Computed values

At the hybrid DFT (HSE06) level, monoclinic ordered AlAs0.75Sb0.25 in No. 8 shows a computed widest gap near the Fermi level of 1.787 eV and a computed gap between filled and empty levels of 1.787 eV. At the hybrid DFT (HSE06) level, tetragonal ordered Ga0.125Al0.875P in No. 111 shows a computed widest gap near the Fermi level of 2.287 eV and a computed gap between filled and empty levels of 2.287 eV.